First-principles data

r²SCAN run on K₂LiVO₄ (space group I-4) finished: density = 2.77 g cm⁻³, ΔE vs. competing phases = 28 meV per atom, cohesive energy per atom = 4.84 eV/atom
r2SCAN+rVV10 with independent particles and HSE06's gap, where absorption reaches 1 per μm run on SiS₄ (space group I4₁/amd), gap: HSE06, wavelength: 589, thickness: 500 (remark: by direct transitions alone, 1.64 eV above the indirect gap) finished: optical absorption edge taken at α = 1 μm⁻¹ = 3.08 eV
r2SCAN+rVV10 run on LiMnSb (space group F-43m) finished: net magnetic moment μ = 0.00 μB/atom
r2SCAN+rVV10 run on LiTh₂N₃ (space group Immm) finished: calculated band-gap energy = 0.00 eV
PBE+D3 run on BiCl (space group C2/m) finished: hole effective mass in the heaviest direction = 1.70 mₑ, density of states effective mass of holes m_dh = 0.47 mₑ, energy separation between the highest and second-highest valence bands at the VBM k-point = 0.09 eV, minimum VB1–VB2 splitting over states near the VBM = 0.02 eV, electron–hole directional contrast = 10.2, average effective mass of the heavier carrier = 0.31 mₑ
Boltzmann equation in r2SCAN, with Ti's mass set to 207 run on ordered Hf₀.₅Ti₀.₅O₂ (space group Pca2₁), temperature: 300, mass of: Ti, mass: 207.0 finished: off-diagonal share of the phonon thermal conductivity at 300 K from r2SCAN Boltzmann transport with one atomic species assigned a different mass = 19 %, Γ_4ph/Γ_total of heat-carrying phonons at 300 K (r2SCAN, BTE, mass of one element changed) = 9 %, κ-weighted median phonon MFP at 300 K with mass substitution on one element (Boltzmann transport, r2SCAN meta-GGA) = 6.2 nm
r²SCAN run on Ba₂Cd (space group I4/mmm), wavelength: 633, thickness: 10 finished: chroma = 5, solar-weighted absorptance of a planar surface = 43 %, light transmittance τ_v for a 10-nm-thick layer = 48 %, width of the hyperbolic energy window = 0.00 eV
r²SCAN run on LiOs₂Be₇Si₂ (space group R3m) finished: r2SCAN electron-phonon resistivity at 300 K in the lowest-resistivity direction = 23.37 micro-ohm cm, resistivity ratio of the least conductive to the most conductive direction at the r2SCAN level = 1.03, r2SCAN electron-phonon resistivity at 77 K in the Ziman approximation = 2.00 micro-ohm cm, phonon-limited temperature coefficient of resistivity α (300 K) = 0.476 % per K, Drude momentum relaxation time at T = 300 K calculated with r²SCAN = 13.2 fs, ħω_p (r²SCAN) = 3.94 eV
isotropic Eliashberg theory in PBEsol run on NaZr₂AsTe₂ (space group R-3m) finished: T_c (isotropic Migdal–Eliashberg) = 0.5 K
r²SCAN run on CsHgScTe₃ (space group Cmcm) finished: ε_s = 25.6
r2SCAN+rVV10 with independent particles and HSE06's gap, at 589 nm run on uranium difluoride dioxide (space group R-3m) finished: birefringence Δn at 589 nm for a photon energy below the direct gap = 0.310, real part of the refractive index at 589 nm (provided the direct gap exceeds the photon energy) = 1.70
HSE run on CaLa2Te4 (space group I-42d) finished: calculated lowest direct bandgap = 1.85 eV
r2SCAN+rVV10 run on LiAg₄SbO₄ (space group P2/c) finished: formation energy = -0.99 eV/atom
anisotropic Eliashberg theory in r2SCAN run on ThBi3 (space group Pm-3m) finished: anisotropic Eliashberg T_c (r2SCAN) = 3.0 K
r²SCAN run on Na2PtF6 (space group P321) finished: mean atomic volume = 14.2 A^3/atom
GGA-PBEsol run on BaMg₂GeSi (space group I4mm) finished: resistivity ρ at 300 K = 48.3 micro-ohm cm
r²SCAN run on Ba₃CaTi₄O₁₂ (space group Amm2) finished: mean atomic volume = 12.8 A^3/atom
r²SCAN run on ThPb (space group Fm-3m) finished: density = 10.71 g cm⁻³, ΔE vs. competing phases = -2 meV per atom, cohesive energy per atom = 4.86 eV/atom, DOS at the Fermi level = 0.24 per eV per atom; vs expt.: ThPb (tetragonal, related to α-ThSi2, I41/amd): density 12.51 g/cm³ (X-ray density, X-ray powder diffraction)
DD-r2SCANH with spin-orbit coupling run on yttrium oxytelluride (space group I4/mmm) finished: minimum direct energy gap less the fundamental gap with the dielectric-dependent hybrid DD-r²SCANH = 1.17 eV
r2SCAN+rVV10 run on KCdGeAs₂ (space group P-1) finished: calculated band-gap energy = 1.02 eV
r2SCAN+rVV10 run on olivine-type LiInSiO₄ finished: net magnetic moment μ = 0.00 μB/atom
r2SCAN+rVV10 run on Sr₂PbO₃ (space group Imm2) finished: calculated band-gap energy = 2.88 eV
r²SCAN run on InTa₂S₄ (space group Imm2) finished: net magnetic moment μ = 0.00 μB/atom
HSE run on delafossite LuAgO₂ (space group R-3m) finished: electronic dielectric constant = 4.31, lowest Γ-point optical vibrational wavenumber = 78 cm-1, highest zone-centre phonon wavenumber with the longitudinal-optical (LO) correction = 643 cm-1
HSE run on LiSc(CN2)2 (space group C2/m) finished: calculated band-gap energy = 3.72 eV
r²SCAN run on NaLi₂CaF₅ (space group Pmm2) finished: formation energy = -3.40 eV/atom
r²SCAN run on Pt₂PdSi (space group I4/mcm) finished: mean atomic volume = 14.7 A^3/atom
r2SCAN+U run on manganic fluoride (space group C2/c) finished: largest atom-resolved magnetic moment = 3.30 Bohr magnetons, saturation magnetisation μ_0M_s = 0.92 T, min(E_non-FM) − E_FM = 8 meV per magnetic atom; vs expt.: ordered moment 4 μB (monoclinic, for Mn, 4.2 K)
r2SCAN+rVV10 run on RbInSBr₂ (space group Cmce) finished: formation energy = -1.28 eV/atom
r²SCAN run on TaPdPt₂ (space group P2₁/m) finished: density = 18.25 g cm⁻³, ΔE vs. competing phases = -39 meV per atom, cohesive energy per atom = 6.55 eV/atom, DOS at the Fermi level = 0.30 per eV per atom
r²SCAN run on Sr₂PdH₃ (space group Immm) finished: net magnetic moment μ = 0.00 μB/atom
GGA-PBEsol run on Ac₂MgO₄ (space group Cmce) finished: hole effective mass in the heaviest direction = 5.60 mₑ, density of states effective mass of holes m_dh = 5.65 mₑ, energy separation between the highest and second-highest valence bands at the VBM k-point = 0.29 eV, minimum VB1–VB2 splitting over states near the VBM = 0.12 eV